Computed values

crystal & symmetry & method & energy at which direct absorption first reaches 1 per micrometre [eV] & calculated absorption onset relative to the band gap [eV] & energy at which direct absorption first reaches 10 per micrometre [eV] & optical absorption coefficient for vertical transitions at a wavelength of 589 nm [per μm] & maximum theoretical PV efficiency for a 0.5-micrometer-thick absorber (direct absorption only) [%] \\
\hline
MnCd$_{2}$Rb$_{3}$Cl$_{9}$ & No. 164 & r²SCAN+U+rVV10 shifted to the HSE06 gap & 4.43 & 1.29 & 5.10 & 0.00 & 0.1 \\
P$_{2}$Te$_{2}$O$_{9}$ & No. 9 & r²SCAN shifted to the HSE06 gap & 5.17 & 0.10 & 5.35 & 0.00 & 0.0 \\
C19H14F3OP & P-1 & r²SCAN+rVV10 shifted to the HSE06 gap & 5.01 & 0.05 & 5.06 & 0.00 & 0.0 \\
CsYIn$_{2}$Cl$_{6}$ & R3 & r²SCAN+rVV10 shifted to the HSE06 gap & 4.45 & 0.18 & 4.47 & 0.00 & 0.0 \\
Sn$_{3}$Mg$_{2}$O$_{8}$ & No. 12 & r²SCAN shifted to the HSE06 gap & 4.41 & 0.24 & 5.34 & 0.00 & 0.0 \\
KNb3O8 & Pmmn & r²SCAN shifted to the HSE06 gap & 4.40 & 0.29 & 4.76 & 0.00 & 0.0 \\
YLi$_{5}$O$_{4}$ & No. 10 & r²SCAN shifted to the HSE06 gap & 6.35 & 0.41 & 7.09 & 0.00 & 0.0 \\
C$_{14}$H$_{14}$Br$_{4}$O$_{5}$ & No. 2 & r²SCAN+rVV10 shifted to the HSE06 gap & 4.60 & 0.04 & 4.70 & 0.00 & 0.0 \\
Zn$_{2}$PbBaF$_{8}$ & No. 82 & r²SCAN shifted to the HSE06 gap & 6.56 & 0.02 & 6.76 & 0.00 & 0.0 \\
AlBiF$_{6}$ & No. 148 & r²SCAN shifted to the HSE06 gap & 7.08 & 0.01 & 7.37 & 0.00 & 0.0 \\
wadeite-type HfRb$_{2}$Si$_{3}$O$_{9}$ & - & r²SCAN shifted to the HSE06 gap & 7.53 & 0.88 & 7.75 & 0.00 & 0.0 \\
Na$_{2}$RbAsO$_{4}$ & No. 121 & r²SCAN shifted to the HSE06 gap & 5.99 & 0.53 & 6.47 & 0.00 & 0.0 \\
C12H12AgN3O5 & P-1 & r²SCAN+rVV10 shifted to the HSE06 gap & 3.46 & 0.03 & 3.61 & 0.00 & 1.4 \\
C12H23BrO3 & P-1 & r²SCAN+rVV10 shifted to the HSE06 gap & 6.44 & 0.74 & 6.98 & 0.00 & 0.0 \\
CsHI & No. 71 & r²SCAN shifted to the HSE06 gap with spin–orbit coupling & 4.85 & 0.04 & 5.26 & 0.00 & 0.0 \\
BiCa$_{2}$NaCl$_{8}$ & No. 10 & r²SCAN+rVV10 shifted to the HSE06 gap & 4.64 & 0.00 & 4.85 & 0.00 & 0.0 \\
Cs$_{2}$PtC$_{2}$O$_{6}$ & No. 12 & r²SCAN shifted to the HSE06 gap & 4.69 & 1.51 & 6.01 & 0.00 & 0.1 \\
WMn$_{3}$O$_{6}$ & No. 146 & r²SCAN+U shifted to the HSE06 gap & 3.15 & 0.10 & 3.33 & 0.00 & 3.0 \\
PbZrO$_{3}$ (lead(II) zirconate) & No. 148 & r²SCAN+rVV10 shifted to the HSE06 gap & 4.64 & 0.77 & 4.66 & 0.00 & 0.0 \\
CuTiF$_{6}$ (copper(II) hexafluorotitanate) & No. 139 & r²SCAN shifted to the HSE06 gap & 4.42 & 0.22 & 4.75 & 0.00 & 0.0 \\
C12H14CuN4O5 & C2 & r²SCAN+rVV10 shifted to the HSE06 gap & 3.40 & 0.00 & 3.42 & 0.00 & 0.9 \\
C$_{10}$H$_{10}$Cl$_{4}$CuN$_{2}$S & No. 2 & r²SCAN+rVV10 shifted to the HSE06 gap & 2.98 & 0.03 & 4.51 & 0.00 & 2.6 \\
HfMn$_{3}$Ba$_{4}$O$_{12}$ & No. 166 & r²SCAN+U shifted to the HSE06 gap & 4.01 & 0.13 & 4.20 & 0.00 & 0.0 \\
C11H14N2O3 & P1 & r²SCAN+rVV10 shifted to the HSE06 gap & 3.45 & 0.02 & 3.47 & 0.00 & 1.5 \\